Computed values

When Sn3HfO8 (Immm) is calculated with r2SCAN, the volume is 12.2 Å³ per atom.